{"compound": "tetragonal LaAu2Si2", "space_group": "P4/nmm", "system": "in the unit cell of UAu2Si2", "method": "PBEsol+SOC", "density of states N(E) averaged over approximately E_F ± 0.2 eV [states/eV per atom]": 0.284}
{"compound": "Mg6SnAl", "space_group": "P4/mmm", "system": "+1% biaxial strain in the (100) plane", "method": "r2SCAN+D3(BJ)", "density of states N(E) averaged over approximately E_F ± 0.2 eV [states/eV per atom]": 0.396}
{"compound": "rhombohedral W2TiTa2C5", "space_group": "R3m", "system": "in the unit cell of Cr2TiTa2C5", "method": "r2SCAN meta-GGA", "remark": "doubtful", "density of states N(E) averaged over approximately E_F ± 0.2 eV [states/eV per atom]": 0.350}
{"compound": "tetragonal LaAgIn5", "space_group": "P4/mmm", "method": "WC", "density of states N(E) averaged over approximately E_F ± 0.2 eV [states/eV per atom]": 0.463}